At the r2SCAN+rVV10 level, a bilayer of GaSe-type GaInSe2 (Se-Ga-In-Se from the bottom) on GaSe-type GaInSe2 (Se-In-Ga-Se from the bottom) in AbbA BccB stacking (sites lettered from the bottom, anions in capitals) (remark: not checked against measurements) shows an interlayer gap Δz between the interfacial atomic planes of 3.229 Å, an electrostatic potential offset between vacuum plateaus (top minus bottom) of -16.0 mV, an interlayer shear mode (SM) frequency for rigid layers of 13.2 cm^-1, a wavenumber of the rigid-layer breathing mode of 23.3 cm^-1, a site-averaged interlayer electrostatic potential difference φ_upper − φ_lower of -16.6 mV and a net electron gain of the top layer from the bottom layer of 0.72 ×10¹² cm⁻².